First-principles data

According to LDA, ScPb in Cmcm has a volume per atom of 23.6 Å^3/atom.
At the rev-vdW-DF2 level, V$_{2}$GeSn in Pmm2, No. 25 shows a volume per atom of 19.6 Å^3/atom.
According to r2SCAN, TaPd in P4/mmm, No. 123 has a volume per atom of 16.0 Å^3/atom.
At the r2SCAN level, Fe9AlZn2 in P-3m1 shows a volume per atom of 12.1 Å^3/atom.
According to r2SCAN+D3(BJ)-ATM, MgSn$_{2}$ in C2/m, No. 12 has a volume per atom of 24.7 Å^3/atom.
According to optB88-vdW, Mg$_{2}$Pb$_{3}$S$_{3}$Se$_{2}$ in R$\bar{3}$m, No. 166 has a volume per atom of 24.3 Å^3/atom.
According to PET-OMAD-S (machine-learned potential), La$_{3}$GeSeS in C2, No. 5 has a volume per atom of 27.4 Å^3/atom.
At the r2SCAN level, Ta$_{4}$RhCu in Cmmm, No. 65 shows a volume per atom of 16.5 Å^3/atom.